1. (101)-oriented alpha-cristobalite SiO2 with 4.9 Q3 Si-OH surface sites per nm², band of the bend of OH bonded to Al (the higher in wavenumber of 2 such; one mode per cell) at the reacting site before the step Al-O-H* + Hf(NMe2)4 → Al-O-Hf(NMe2)3* + HNMe2 (earlier: AlMe3 monomer binds at O-H and loses Me as CH4, then H2O replaces the grafted group's Me with OH, releasing CH4 (twice)), 1.6 nm² cell: PBEsol (remark: not checked against measurements; less sure, as it couples to atoms that were held) infrared intensity I⊥ (per cell, field perpendicular to the surface plane) 0.5 km/mol